Simulation summary

1. HfSnO₄ (hafnium tin oxide) (space group P-42₁m, No. 113), (100) facet, 9.7 Å slab: DFT (PBEsol) calculated band gap 2.30 eV
2. Sr3ZrTi2O9 (space group Cmmm): RPBE calculated band gap 2.05 eV
3. ordered InP₀.₅As₀.₅(11-20) surface (space group R3m, No. 160), 6.3 Å slab: PBEsol+D3 calculated band gap 0.58 eV
4. Ba3CaF4Cl4 (space group I4mm): PBE0@PBE calculated band gap 7.60 eV